Calculated properties

According to HSE06 on r2SCAN geometries, the O atom (of those within 4 Å) whose 1s level changes most at interstitial H (charge -1) in amorphous indium zinc oxide with an atomic In:Zn ratio of 2:1 (remark: such values missed their lab check; a learned potential made the glass; some sites aren't minima in HSE06; most sites probably have a lower form) has an average magnitude of C_Q = e²qQ/h for ¹⁷O across 8 sites of 3.69 MHz, a minimum magnitude of the ¹⁷O quadrupolar coupling constant C_Q over 8 sites of 1.44 MHz, an unsigned ¹⁷O QCC (C_Q), max. over 8 sites of 5.53 MHz and a 1σ variation over 8 sites in the unsigned ¹⁷O NMR quadrupolar coupling C_Q of 1.50 MHz.
At the RPBE//r2SCAN+rVV10 level, Cl-terminated Si0.5Ge0.5(100)-(2×1) (one Cl per dimer atom) after adsorption of 13.1 O atoms/nm² (1.23 nm² supercell) (remark: a rebuilt layer, which a real surface needn't reach; one random arrangement of the alloy; r2SCAN+rVV10 missed its lab check on level shifts) shows a change in vacuum level on surface modification, aligned to the potential in the slab interior of -0.66 eV.
At the ωB97X-D3(BJ) level, the reactant complex of the gas-phase ligand exchange Rh(acac)(cod) + Zn(C2H5)2 → Rh(C2H5)(cod) + Zn(C2H5)(acac) (singlet; acac: acetylacetonate, cod: 1,5-cyclooctadiene) shows a Rh–O separation for the bond that undergoes scission in the reaction of 2.04 Å, a bond order (Mayer) of the Rh–O bond broken on going from reactants to products of 0.78, a Zn–C separation for the bond that undergoes scission in the reaction of 1.97 Å, a bond order (Mayer) of the Zn–C bond broken on going from reactants to products of 0.98, a r(Rh–C) for the bond made in the reaction of 3.82 Å and a bond order (Mayer) of the Rh–C bond formed on going from reactants to products of 0.00.
According to r2SCAN-D4//ωB97X-D3(BJ), the gas-phase conversion of SiCl4 to SiHCl2SiCl3 via silylation by SiH2Cl2 with release of HCl (remark: not checked against measurements) has a 298 K activation enthalpy for the singlet channel measured from the separated-reactant asymptote of 254.4 kJ/mol.
At the DFT (r2SCAN) level, carbon at the nitrogen position (C_N) in beta-Si3N4 (charge -1, on the N site with 3 Si at 1.73 to 1.74 Å, atom: N with 3 Si at 1.71 to 1.75 Å, 2.8 Å from the defect) shows a ground-state q_Bader(N) of -2.32 e and a change in N Bader charge relative to the perfect crystal of -0.01 e.
At the r2SCAN+rVV10 level, the reaction SiH3* → SiH3(g) (desorption of a radical) at a surface C atom at a step's edge on stepped (0001) surface of 4H-SiC (bilayer step height), all other surface sites capped by H (adjacent C-H group, surface supercell of 2.62 nm²) (remark: not checked against measurements) shows an energy change on desorption of 3.32 eV.
At the r2SCAN + Landauer transport level, Cl at the 52.2° Σ75 (3 -4 0)/(2 -11 10) asymmetric GB in bcc W (most stable arrangement found, 2.66 solute atoms per nm²) (remark: this method missed its lab check on pure metals' clean boundaries; the solute changed the boundary's structure) shows an excess specific resistance relative to the clean boundary of 0.052 fΩ m², an area-normalized resistance of 1.68 fΩ m², a ⟨R⟩ for electrons impinging from the (3 -4 0) grain of 57.6 %, a ⟨R⟩ for electrons impinging from the (2 -11 10) grain of 58.0 % and a Landauer G/A of 0.3444 ×10¹⁵ S/m².
According to CCSD(T)//ωB97X-D3(BJ), the gas-phase dissociative ionization e⁻ + MoCpF → MoF + Cp⁺ + 2 e⁻ (remark: not checked against measurements; a large triples correction) has a 0 K thermochemical threshold energy of 12.57 eV.
At the DFT (PBEsol) level, SnTaS2 [P63/mmc] (r2SCAN structure) shows a product of bulk resistivity and electron mean free path for current along a, with constant mean free path of 19.4 ×10⁻¹⁶ Ω m², a product of bulk resistivity and electron mean free path for current along c, with constant mean free path of 61.7 ×10⁻¹⁶ Ω m² and a ρλ product (constant mean free path, from the direction-averaged conductivity) of 25.2 ×10⁻¹⁶ Ω m².
At the hybrid DFT (HSE06) level, O-doped wurtzite GaN with O on 12.5% of anion sites and charge-compensating vacancies on 4.17% of cation sites (fully relaxed Ga46N42O6 supercell, single-domain) (remark: the same calculation in r2SCAN+rVV10 missed its lab check) shows a piezo coefficient d33 of 2.9 pm/V, a piezo coefficient d31 of -1.5 pm/V, a piezo coefficient d15 of -3.3 pm/V and a d33,f (clamped film, along c) of 2.15 pm/V.
At the HSE06 ΔSCF on r2SCAN geometries level, a nitrogen–hydrogen defect pair (N_Si–H_i) in diamond cubic Si [Fd-3m] (charge 0, atom: N with 3 Si at 1.83 to 1.84 Å, part of the defect) (remark: such values missed their lab check; one k-point can split like atoms by about 0.3 eV) shows a N 1s core-level shift with respect to N_Si in the -1 charge state of 0.53 eV.
At the PBE0-D3(BJ) level, the gas-phase reaction ZrCp(NH2)3 → ZrCp(NH2)2 + NH2 shows a d_reactant(Zr-N), leaving ligand of 2.055 Å, a total Mayer-Wiberg bond order to the leaving ligand of 1.03, a relaxed force constant of the breaking bond of 281 N/m, a QTAIM charge of the leaving ligand in the reactant of -0.62 e and an electronic bond dissociation energy without fragment relaxation of 435 kJ/mol.